DFT results

[r2SCAN meta-GGA] orthorhombic ordered Mg₀.₅Zn₀.₅S in Pna2₁, no. 33, (110) surface plane, MgS-terminated, with MgS beneath, from the bulk band edges: ionization energy = 6.24 eV
[r2SCAN meta-GGA] Ti2Ge3Si in C2221, (001) surface, ending in TiGe2 over TiGeSi: WF = 3.86 eV